Simulation summary

| Formula | Case | Functional | Remark | Smallest-magnitude principal component of A(²⁷Al) [MHz] | ²⁷Al principal hyperfine constant Aii (middle in magnitude) [MHz] | Largest-magnitude principal value of the ²⁷Al hyperfine tensor [MHz] |
|---|---|---|---|---|---|---|
| aluminum nitride | Hf_Al-V_N, charge -1, spin 1/2, about C1 symmetry, nucleus: Al with 3 N at 1.93 to 1.95 Å, 2.83 Å from the atom with the most spin | HSE06 | the isotropic part lacks core polarization | 225 | 229 | 276 |